Calculated properties

SiH2(N1CCCCC1)2 (100 °C) by B3LYP-D3(BJ) energies with OrbMol vibrations in transition-state theory -> log10 of the selectivity for oxide 9.44
tris(dimethylamino)methoxysilane at 220 °C by B3LYP-D3(BJ) energies with OrbMol vibrations in transition-state theory -> log10 of the selectivity for oxide 9.56
BCl3 (120 °C) by B3LYP-D3(BJ) saddle energies with OrbMol vibrations in transition-state theory -> log10 of the selectivity for oxide -4.71
tris(dimethylamino)methylsilane at 140 °C by B3LYP-D3(BJ) energies with OrbMol vibrations in transition-state theory -> log10 of the selectivity for oxide 12.7
SiMe(C(F)(F)C(F)(F)F)2(N(C)C(C)(C)C), 100 °C by B3LYP-D3(BJ) energies with OrbMol vibrations in transition-state theory -> log10 of the selectivity for oxide 9.94